Q: What does r²SCAN+rVV10 give for the reaction CH3* + H* → CH4(g) (recombinative desorption) at two bonded surface atoms (Ga-CH3 and N-H) on otherwise bare GaAs(110) (1.35 nm² surface cell)?
A: The C-H distance at the transition state (a bond that the reaction forms) is 1.41 Å, the Ga-C distance at the transition state (a bond that the reaction breaks) is 2.21 Å, the N-H distance at the transition state (a bond that the reaction breaks) is 1.37 Å and the lower bound on the transition state's imaginary frequency is 1558 cm-1.

Q: What does PBEsol ΔSCF on r²SCAN geometries give for an O–Y defect pair (O_i–Y_La) in hexagonal La2O3 [P-3m1] (charge +2, on the O site with 4 La at 2.37 to 2.45 Å, atom: O with 1 O at 1.48 Å and 5 La at 2.54 to 3.03 Å, bonded to the defect's own O) (remark: such values missed their lab check)?
A: The core-level O 1s binding-energy shift (relative to the same site in the perfect crystal) is 3.31 eV and the core-level O 1s binding-energy shift (relative to the mean over O's sites in the perfect crystal) is 3.05 eV.

Q: What does DD-PBE0 on HSE06 geometries give for a N–F defect pair (N_O–F_O) in ZrSiO4 [I41/amd] (charge -1, spin 1/2, about Cs symmetry, nucleus: Zr with 7 O at 2.15 to 2.32 Å and 1 F at 2.26 Å, with the most spin) (remark: hardly checked against measurements for such a metal; this charge is never the stable one; much of the isotropic part may be the PAW potential's error; the isotropic part is numerically unsure by about 3 MHz; the orbital term is left out, and may be large; the isotropic part lacks core polarization)?
A: The isotropic ⁹¹Zr hyperfine coupling a is 188 MHz.

Q: What does HSE06-D3//r²SCAN+rVV10 give for CF3COOH adsorbed at the bare (-111) face of monoclinic HfO2 (coverage 0.76 per nm², reacted: split into C2O2F3 (on Hf) and H (on O), 1 O-H bond opened) (remark: not checked against measurements; other products may be lower)?
A: The reactive adsorption energy from the gas (negative if exothermic) is -2.99 eV.

Task: estimate the r²SCAN+rVV10 result for the band of the symmetric Si-H stretch of SiH3 bonded to Si (one mode per cell) at the reacting site after the step Si2H6(g) → SiH3* + SiH3* (at two bonded surface atoms (bare Si and bare Ge)) on otherwise hydrogen-terminated Si(110) surface (cell area 1.3 nm²) (remark: the product may have lower forms).
Answer: harmonic wavenumber 2189 cm-1, anharmonic wavenumber (Morse estimate) 2111 cm-1 and harmonic wavenumber with D in place of H 1561 cm-1

Task: estimate the DD-PBE0 on HSE06 geometries result for a F–Nb defect pair (F_i–Nb_Zr) in m-ZrO2 (charge -2, spin 1, about C1 symmetry, nucleus: Zr with 7 O at 2.08 to 2.25 Å, 3.51 Å from the atom with the most spin) (remark: hardly checked against measurements for such a metal; the isotropic part is numerically unsure by about 3 MHz; the isotropic part lacks core polarization).
Answer: isotropic ⁹¹Zr hyperfine coupling a -3.72 MHz

Q: What does HSE06 on r²SCAN geometries give for an O atom (bonded to 1 In and 3 Ga at 1.86 to 2.60 Å) in non-crystalline In-Ga oxide of metal composition In:Ga = 1:5 (sample 3, generated by quenching, no defect introduced) (remark: such values missed their lab check; a learned potential made the glass; the sign means little, as η is near 1)?
A: The quadrupole coupling C_Q of ¹⁷O is 3.56 MHz.

Q: What does G0W0@r²SCAN + r²SCAN+rVV10 relaxation energies give for a C dopant on a Cd site (C_Cd) in ordered Mg0.75Cd0.25Te [P-43m] (chemically ordered alloy) (remark: spin-orbit coupling matters here, and is left out; the host's gap may be too narrow; not converged with the cell's size; not checked against measurements)?
A: The transition level above valence band (+2/+1) is 0.86 eV and the transition level above valence band (+1/0) is 1.24 eV.

Q: What does HSE06 on r²SCAN+rVV10 geometries give for anatase TiO2:Mg,Sb (1 Mg and 2 Sb at Ti sites, 16-formula-unit cell) (most stable configuration found, fully relaxed cell, C2 symmetry) (remark: not checked against measurements)?
A: The calculated band gap is 3.94 eV.

Q: What does RPBE on PBEsol geometries give for Zn_Ag at the 1/2⟨110⟩ edge dislocation in Ag [Fm-3m] (dislocation with b = 1/2⟨110⟩ lying along ⟨112⟩ in the (111) slip plane, defect–image distance 9.9 Å along the line) (remark: the same calculation in r2SCAN missed its lab check)?
A: The binding energy to the dislocation (positive if they attract) is 0.12 eV.

Task: estimate the harmonic transition-state theory on RPBE//rev-vdW-DF2 result for the reaction Al(CH3)2Cl* → Al(CH3)Cl* + CH3* on Al-terminated γ-TiAl(110) precovered with 4.4 N(CH3)2 per nm² (surface cell area 1.37 nm²) (remark: may be too fast, as any rise to the separated fragments isn't counted; the reactant is unbound in this method, so this means little).
Answer: log10 of the forward rate constant in s⁻¹ (200 °C) -18.9, log10 of the forward rate constant in s⁻¹ (300 °C) -13.9 and log10 of the forward rate constant in s⁻¹ (400 °C) -10.5

Q: What does ωB97M-V/SMD//B3LYP-D4 with 12 explicit outer waters and a learned potential's vibrations give for the aqueous conversion of [Hf(H2P2O7)(OH)2(H2O)4] (pentagonal bipyramidal, singlet, ligand bound by 1 phosphoryl O, protonated at phosphoryl O ×2) to [Hf(H2P2O7)(OH)2(H2O)3] (pentagonal bipyramidal, singlet, ligand bound by 2 phosphoryl O, protonated at phosphoryl O ×2) (balanced by liquid water; ligand, in any protonation state: pyrophosphate) (remark: not checked against measurements; unsure by about 10 kJ/mol)?
A: The standard Gibbs energy change at 25 °C is 34.0 kJ/mol.